HSE06 + spin-orbit coupling gives an AlGaAs (Al content 93.75%)/In₀.₅Al₀.₄₃₇₅Ga₀.₀₆₂₅P heterostructure on a (110) GaAs substrate a CBO (In₀.₅Al₀.₄₃₇₅Ga₀.₀₆₂₅P relative to Al₀.₉₃₇₅Ga₀.₀₆₂₅As) of 0.084 eV. r2SCAN+rVV10 predicts that Sr8PdCu2 (C2/m) has a density of states at the Fermi level of 0.79 per eV per atom and a Sommerfeld parameter γ from the bare DOS at EF of 20.4 mJ/(mol K²). r2SCAN gives skutterudite Os₄PrAs₁₂ a main component Vzz of the EFG tensor at Os of 14.9 ×10²¹ V/m², a (Vxx − Vyy)/Vzz at the Os site of 0.00, a modulus of the osmium nuclear quadrupole coupling e²Qq/h of 310 MHz and a highest Os NQR frequency of 155 MHz. r2SCAN+rVV10 with HSE06 band edges predicts that chlorine at the oxygen position in C₁₂H₆Li₂O₄ (P2₁/c) (4e (0.08, 0.04, 0.69), μi from equilibrium with the host's decomposition phases) (remark: further charges may be stable) has a formation energy in the +1 charge state with the Fermi level at the valence band maximum of 0.89 eV.